formula; case; theory; remark; result
single Ru adatom at a type-A step edge (square microfacet) of Ru(0001) with every third edge atom replaced by Sn; -; DFT (PBEsol); "the same calculation in r2SCAN+rVV10 missed its lab check on barriers; the adatom is metastable, as it's lower once it enters or rearranges the surface; functionals disagree on its spin; the added element's arrangement is assumed"; saddle-point energy for step descent by exchange relative to the terrace-diffusion saddle point -0.058 eV
elementary step HCl* + O* → OH* + Cl* on Ti5Si3(0001) with mixed Si/Ti termination; -; RPBE//rev-vdW-DF2; "the program warned about an electronic state; an adsorbed atom has sunk below the surface"; ΔE‡ from the separately adsorbed reactants 0.03 eV
4H-SiC; (Ga_Si + F_C) complex, 4H polytype, charge +1, spin 1/2, on the hexagonal site of Si and the quasi-cubic site of C, about C1 symmetry, nucleus: Si with 4 C at 1.84 to 1.90 Å, 3.14 Å from the atom with the most spin; HSE06 hybrid DFT; this charge is never the stable one; "net unpaired spin inside the atomic Voronoi polyhedron 0.016 electrons; s contribution to the site's PAW-sphere spin magnetisation 0.009 electrons; site-projected net spin of p character (PAW sphere) 0.003 electrons; d-projected spin magnetization within the atom's PAW sphere 0.001 electrons"
a-In–Ga–Zn–O with cation ratio In:Ga:Zn = 2:1:1; "O atom (bonded to 1 In and 2 Ga; 3.87 Å from the defect) at an O vacancy with one H 2.3 Å away (charge -1; as H on metal; the missing O was bonded to 1 In, 1 Ga and 1 Zn; the metals nearest to the vacant site are Ga at 1.6 Å, In at 1.8 Å, Zn at 2.6 Å, Zn at 2.9 Å and Ga at 3.4 Å)"; r2SCAN meta-GGA; "such values missed their lab check; a learned potential made the glass; metals trap two of the electrons, and in HSE06 such forms are almost never as stable as charge +1"; "NQCC C_Q for ¹⁷O 4.95 MHz; EFG asymmetry parameter η 0.22"